Simulation summary

Within rev-vdW-DF2//r2SCAN+rVV10, the reaction HF(g) → HF(surface, split or whole) on initially bare amorphous Al2O3, after adsorbing 2.7 HF per nm² (1.11 nm² cell) (remark: not checked against measurements; a rebuilt layer, which a real surface needn't reach; one patch of a glass that a learned potential made) is found to have an average reaction energy from zero to this coverage of -2.18 eV and an interval-averaged reaction energy (coverage from 0.9/nm² to the current coverage) of -1.94 eV.
The Cu_C defect in cubic diamond (C) (charge +1, spin 1, about C3v symmetry, nucleus: Cu with 7 C at 1.79 to 2.48 Å, part of the defect and with the most spin) was studied in DD-PBE0 on HSE06 geometries (remark: transition-metal guests' couplings missed their lab check; the orbital term is left out, and may be large), where its dipolar ⁶³Cu hyperfine coupling A_dip (A∥ = A_iso + 2A_dip) equals -86.8 MHz.
Within r2SCAN+rVV10, wurtzite GaN co-doped with Zn (12.5% of cation sites) and Mo (4.17% of cation sites) (stress-free, one quasi-random Ga40Zn6Mo2N48 cell) is found to have a theoretical density of 6.077 g/cm3, an effective polar phonon frequency perpendicular to the c axis of 511 cm⁻¹ and an effective polar phonon frequency parallel to c of 469 cm⁻¹.
A Ga atom (bonded to 4 O; 3.78 Å from the defect) at an O vacancy holding two H (charge +2; as one H on metal and a hydroxyl; the missing O was bonded to 2 In and 1 Zn; nearest metals In at 2.1 Å, In at 2.1 Å, Zn at 2.6 Å, Zn at 3.6 Å and Zn at 3.6 Å) in InGaZnO4 in a low-density amorphous state at 5.53 g/cm³ was studied in DFT-r2SCAN (remark: such values missed their lab check; a learned potential made the glass), where its ⁷¹Ga QCC (C_Q) equals 20.0 MHz and its η (EFG) equals 0.47.
Within r2SCAN+rVV10, wurtzite AlN co-doped with Zn (33.3% of cation sites) and Ta (16.7% of cation sites) (stress-free, one quasi-random Al24Zn16Ta8N48 cell) is found to have a mean Bader charge on Al atoms of 2.50 e, a mean Bader charge on Ta atoms of 2.51 e, a mean Bader charge on Zn atoms of 1.10 e and a mean Bader charge on N atoms of -2.04 e.
Within HSE06 at r2SCAN's lattice, a nearest-neighbor H_i–C_Si pair in Si-I (charge -1, C3v symmetry, local vibrational mode: the highest of 4, mainly a stretch of C-H) (remark: rough, as the stretch pulls hard on its neighbours) is found to have a harmonic frequency calculated in the 64-atom host supercell with one k-point of 2390 cm⁻¹.
an isolated pair of neutral Ru and Rh atoms (lowest electronic state found, head-on collision, by centre-of-mass energy) was studied in scalar-relativistic MP2 (remark: not checked against measurements), where its distance of closest approach at 100 eV equals 1.119 angstrom, its distance of closest approach at 300 eV equals 0.910 angstrom, its distance of closest approach at 1000 eV equals 0.690 angstrom and its distance of closest approach at 3000 eV equals 0.491 angstrom.
BaAlGeF (space group P4/nmm) (r2SCAN structure) was studied in r2SCAN with spin–orbit coupling, where its Fermi velocity averaged over the Fermi surface equals 4.61 ×10⁵ m/s.
Within DFT-PBEsol, antipolar orthorhombic (Pbca) HfO2 doped with 18.8 cat.% Sb, charge-compensated by oxygen vacancies on 4.69% of the O sites (stress-free, one quasi-random Hf26Sb6O61 cell) (remark: not checked against measurements; a more distorted form of the stress-free antipolar phase is lower) is found to have an energy difference from the polar Pca2_1 phase, E − E(Pca2_1) of 12.5 meV per formula unit.
Within r2SCAN+rVV10 on rescaled r2SCAN geometries, B bound to the Si vacancy in WSi2 (tungsten silicide) (space group I4/mmm) (B next to 5 Si and 5 W, including the vacancy's formation, B taken from α-rhombohedral B, removed Si referred to the pure element) (remark: not checked against measurements; vacancy energies converge slowly with the cell's size in this crystal) is found to have a heat of solution without zero-point correction of 1.48 eV.
gaseous AuF⁺ (doublet, cation of: gold monofluoride) was studied in ωB97X-D3(BJ), where its Hirshfeld charge on Au equals 1.13 e, its Hirshfeld charge on F equals -0.13 e, its Hirshfeld spin density on Au equals 0.67 and its Hirshfeld spin density on F equals 0.33.
The C_i defect in monoclinic HfO2 (net spin 0 μB at charge +2 and 1 μB at charge +1) was studied in DD-r2SCAN (remark: from an extrapolated curve; such barriers missed their lab check, and real ones can be far lower), where its classical barrier for electron capture at charge state +2 (configuration-coordinate diagram) equals 0.49 eV.
Within r2SCAN+rVV10, wurtzite AlN co-doped with Ga (4.17% of cation sites) and Lu (4.17% of cation sites) (stress-free, one quasi-random Al44Ga2Lu2N48 cell) is found to have a theoretical density of 3.822 g/cm3, an effective polar phonon frequency perpendicular to the c axis of 660 cm⁻¹ and an effective polar phonon frequency parallel to c of 601 cm⁻¹.
the aqueous cleavage of the Si-H bond of Si(OSiH3)3-H (a cluster model of silicon's native oxide) by OH⁻ with N(CH3)4⁺ (3 further explicit waters, etchant at 1 mol/L, its parts already together, associative path) was studied in ωB97M-V/SMD//B3LYP-D4 (remark: this method missed its lab check; the change with temperature is unreliable), where its ΔG‡ at 80 °C (maximum rise in G from the reactants or any prior minimum) equals 55.8 kJ mol⁻¹ and its per-bond log10 TST rate (rate in s⁻¹) for 1 M preassociated etchant at T = 80 °C equals 4.6.
Within ωB97X-D3(BJ), an intermediate of the gas-phase silylation Ir(acac)(CO)2 + SiH2Cl2 → Ir(SiHCl2)(CO)2 + Hacac (singlet, whose only reacting bonds are the old Ir-O and the new Ir-Si; Hacac: acetylacetone (enol), acac: acetylacetonate) is found to have a r(H–O) for the bond made in the reaction of 2.56 angstrom and a hydrogen-oxygen bond order from Mayer analysis for the bond that the reaction forms of 0.00.
Within DFT-r2SCAN, interstitial H in non-crystalline In-Ga oxide of metal ratio In:Ga = 1:1 (180-atom sample no. 2) (remark: a learned potential made the glass; not checked against measurements; the RPA puts such levels lower in energy; the trap may ionise in a larger cell) is found to have a trap depth below E_C of the (+1/-1) level, with the energetically preferred site taken for each charge of -0.99 eV.
The reaction HF(g) → F(surface) + 1/2 H2(g) on initially bare Mo(100), after adsorbing 2.5 F per nm² (0.79 nm² cell) was studied in rev-vdW-DF2//r2SCAN+rVV10 (remark: r2SCAN+rVV10 missed its lab check; a rebuilt layer, which a real surface needn't reach; r2SCAN+rVV10's magnetism here may be an artefact), where its average reaction energy from zero to this coverage equals -1.58 eV.
the reaction in water with reactants CH3COOH and Si(CH3)3(OSiH3) and products Si(CH3)3(OC(O)(CH3)) and SiH3(OH) (undissociated molecules at 1 mol/L in pure water, no explicit solvent) was studied in r2SCAN-D4/SMD//B3LYP-D4 (remark: checked against only a few measurements), where its reaction Gibbs energy Δ_rG at 25 °C equals 20.1 kJ mol⁻¹.
Within r2SCAN+rVV10, a free-standing rutile (P42/mnm) SnO2(100) slab with 6 cation layers (2×1 cell, with 1 × (O replaced by 2 Cl) on each face per 30 Å² cell) (remark: not checked against measurements) is found to have a surface energy per unit area (mean of both faces, relative to the crystal and free HCl and H2O at 0 K) of 0.9 J/m^2, an energy relative to the bulk rutile (P42/mnm) phase and free HCl and H2O at 0 K of 288.4 meV per cation, a reaction energy ΔE_r of the pristine film with HCl, releasing H2O, per O replaced by 2 Cl (negative if favourable) of -1.460 eV, an absolute vacuum-level difference between the two surfaces of 0.00 eV and an IP − IP_bare (each from the bulk valence band edge and averaged over both faces) of 0.36 eV.
a single Ru adatom on one-layer MoS2 was studied in r2SCAN+rVV10 (remark: this method missed its lab check on metal adatoms), where its ΔE_ads from the free atom (negative = exothermic) equals -2.841 eV.
Within r2SCAN-D4//ωB97X-D3(BJ), the gas-phase dissociative electron attachment e⁻ + SeF5 → SeF4 + F⁻ (remark: not checked against measurements) is found to have a thermochemical onset at 0 K of -1.75 eV.
gaseous Nb(NtBu)F⁻ (quartet, anion of: (tert-butylimido)fluoroniobium) was studied in B2GP-PLYP-D3(BJ)//ωB97X-D3(BJ) (remark: the doublet is spin-contaminated, so the true gap may differ much; a ground state's spin is unsure), where its doublet–quartet electronic energy gap (E_D − E_Q) equals 0.11 eV.
Within CCSD(T)//ωB97X-D3(BJ), the appearance of F⁺ from gaseous VF4 under electron impact (co-products: VF3 + 2 e⁻) (remark: not checked against measurements; some of this molecule's thresholds have a large triples correction; a structure keeps a stray imaginary mode) is found to have a thermochemical onset at 0 K of 22.01 eV.
Interstitial La diffusion in bixbyite In2O3 (path: the lowest for long-range travel, charge +3) was studied in DFT-r2SCAN (remark: not checked against measurements), where its E_m equals 2.36 eV, its migration volume ΔV_m = ∂E_m/∂P equals 10.2 Å^3, its strain derivative of the migration barrier for biaxial strain in the (001) plane (tensile positive), minimum over orientations equals -194 meV/%, its biaxial strain sensitivity of the activation energy for migration, (001) plane, tension positive, signed maximum over orientations equals 1 meV/%, its smallest signed change in migration barrier per unit tensile strain over all orientations, uniaxial stress along [110] equals -109 meV/% and its highest change in migration barrier per unit tensile strain over all orientations, uniaxial stress along [110] equals 70 meV/%.